DFT results

Formula & Space group & System & Theory & Result \\
\hline
Ni4B & R-3m & - & DFT (PBEsol) & highest spin moment of any atom 0.369 μB \\
hexagonal LaCmBr₃Cl₃ & P6̄, No. 174 & +3% axial strain along [112̄0] at fixed cross-section & hybrid DFT (HSE06) & highest spin moment of any atom 6.788 μB \\
Li2BaCrO4 & I-42m & spins 90° spiral & DFT (r2SCAN) & highest spin moment of any atom 1.508 μB; ΔE relative to the FM-initialised state -0.543 meV per Cr atom \\
CrAl & Fd-3m & - & PBEsol+SOC & highest spin moment of any atom 1.350 μB; maximum absolute local orbital moment 0.004 μB \\